Calculations on Be2Zn2SeTe3 (Cm, no. 8) with PET-MAD-S 1.6 (machine-learned potential) yield a bulk modulus B of 54 GPa.
Calculations on HfNb3S6 (R-3, no. 148) with GGA-PBEsol yield a bulk modulus B of 67 GPa.
With HSE, we obtain for Ba2RuSnO6 (P4/mmm, no. 123) (remark: doubtful) a bulk modulus B of 173 GPa.
With SevenNet-0 (machine-learned potential), we obtain for W4VRu (P4/mmm, no. 123) a bulk modulus B of 306 GPa.
With PET-OMat-S (machine-learned potential), we obtain for Mg4PdCu (I422, no. 97) a bulk modulus B of 58 GPa.
With PET-OMat-S (machine-learned potential), we obtain for Y5ScN4 (C2/m, no. 12) a bulk modulus B of 92 GPa.
With GGA-PBEsol, we obtain for MgAuPdZn (F-43m, no. 216) a bulk modulus B of 124 GPa.
Calculations on Cs2Zn3Zr2S8 (P-1, no. 2) with GGA-PBEsol yield a bulk modulus B of 28 GPa.
With LDA, we obtain for Mo2SSeTe2 (R3m, no. 160) a bulk modulus B of 55 GPa.
With HSE, we obtain for RuIr2Cu (P4/mmm, no. 123) a bulk modulus B of 293 GPa.
With GGA-PBEsol, we obtain for NaFeSe2 (I-4m2, no. 119) (remark: not the ground state) a bulk modulus B of 32 GPa.
With GGA-PBEsol, we obtain for Ba5Bi2OSe (P4/mmm, no. 123) a bulk modulus B of 36 GPa.